At the HSE06 level, Ge substituting for Mn in MnGa4 in R-3m (1 in 6) shows a density of states within about 0.4 eV of the Fermi energy of 0.282 states/eV per atom, a spin polarisation in the vicinity of the Fermi level of 3.09 %, a total spin moment per cell of 2.16 μB and a maximum atom-resolved spin moment of 2.940 μB.
According to optB86b-vdW, a neutral titanium-on-aluminum antisite in TiWMoAl in F-43m, #216 (periodic cell with 32 atoms) has a density of states within about 0.4 eV of the Fermi energy of 0.816 states/eV per atom.
According to HSE06, hafnium on the titanium site in TiIrGe in P-62c, #190 (substituted fraction x = 1/12) has a density of states within about 0.4 eV of the Fermi energy of 0.236 states/eV per atom.
According to r2SCAN, LaIrO4 in P2_1/c, #14 has a density of states within about 0.4 eV of the Fermi energy of 0.637 states/eV per atom.
According to HSE06, a neutral vacancy on the copper sublattice in AuCu3 in P6_3/mmc, #194 (periodic cell with 24 atoms) has a density of states within about 0.4 eV of the Fermi energy of 0.232 states/eV per atom.
According to r2SCAN, a neutral platinum-on-aluminum antisite in PtCu3Al in R3m, #160 (periodic cell with 35 atoms) has a density of states within about 0.4 eV of the Fermi energy of 0.348 states/eV per atom.
At the PBEsol level, Zr2AuAg in I4/mmm, #139 shows a density of states within about 0.4 eV of the Fermi energy of 0.922 states/eV per atom.
According to LDA, MgCu2Zn6 in C2/m, #12 has a density of states within about 0.4 eV of the Fermi energy of 0.278 states/eV per atom.
According to rev-vdW-DF2, SrMg4Zn in Pmma, #51 has a density of states within about 0.4 eV of the Fermi energy of 0.498 states/eV per atom.
At the LDA (VWN) level, Mg2HfGa5 in C2/m, #12 (remark: doubtful) shows a density of states within about 0.4 eV of the Fermi energy of 0.383 states/eV per atom.
According to r2SCAN, Sc2Ir3Ga in P-3m1, #164 has a density of states within about 0.4 eV of the Fermi energy of 0.184 states/eV per atom.
At the TM level, a neutral silicon-on-boron antisite (9-fold site) in Fe6B2Si in Immm, #71 (periodic cell with 36 atoms) shows a density of states within about 0.4 eV of the Fermi energy of 0.834 states/eV per atom, a spin polarisation in the vicinity of the Fermi level of -19.89 %, a total spin moment per cell of 37.65 μB and a maximum atom-resolved spin moment of 1.983 μB.
At the SCAN+rVV10 level, Sr3HfRu2O9 in P-3m1, #164 shows a density of states within about 0.4 eV of the Fermi energy of 0.147 states/eV per atom, a spin polarisation in the vicinity of the Fermi level of -95.24 % and a maximum atom-resolved spin moment of 1.399 μB.
According to r2SCAN+SOC, ruthenium on the titanium site in hexagonal TiB2 (substituted fraction x = 1/8) has a density of states within about 0.4 eV of the Fermi energy of 0.241 states/eV per atom.
At the r2SCAN level, ordered Hf0.5Ti1.5CN in P4/mmm, #123 shows a density of states within about 0.4 eV of the Fermi energy of 0.303 states/eV per atom.
At the v2-sregTM level, Sr5Ca2 in C2/c, #15 shows a density of states within about 0.4 eV of the Fermi energy of 1.546 states/eV per atom.
At the r2SCAN-L level, carbon on the nitrogen site in Ti3TaN in Pm-3m, #221 (substituted fraction x = 1/8) shows a density of states within about 0.4 eV of the Fermi energy of 0.671 states/eV per atom.
According to r2SCAN, a neutral vacancy on the silver sublattice (next to 8 Ag, 4 Mg and 2 Y) in MgY2Ag5 in I4/mmm, #139 (periodic cell with 32 atoms) has a density of states within about 0.4 eV of the Fermi energy of 0.514 states/eV per atom.
According to PBEsol, FeZrAs2 in P4/nmm, #129 has a density of states within about 0.4 eV of the Fermi energy of 0.629 states/eV per atom.
According to r2SCAN+D3(BJ)-ATM+SOC, selenium on the tellurium site (site 2 of 2) in In4SbTe3 in I4/mmm, #139 (substituted fraction x = 1/12) has a density of states within about 0.4 eV of the Fermi energy of 0.335 states/eV per atom.
At the HSE06 level, a neutral rhodium-on-titanium antisite in TiRh7 in Fm-3m, #225 (periodic cell with 32 atoms) shows a density of states within about 0.4 eV of the Fermi energy of 0.792 states/eV per atom.
According to AM05, gold on the copper site (next to 8 Al, 4 Cu and 2 Ni) in PtNi2Cu3Al6 in Fmm2, #42 (substituted fraction x = 1/6) has a density of states within about 0.4 eV of the Fermi energy of 0.245 states/eV per atom.
According to LDA, Pb substituting for Pt (site 2 of 2) in Pt2Cu4Al9 in R3 (1 in 4) has a density of states within about 0.4 eV of the Fermi energy of 0.290 states/eV per atom.
At the HSE06 level, germanium on the indium site in Pt3In in C2/m, #12 (substituted fraction x = 1/8) shows a density of states within about 0.4 eV of the Fermi energy of 0.375 states/eV per atom.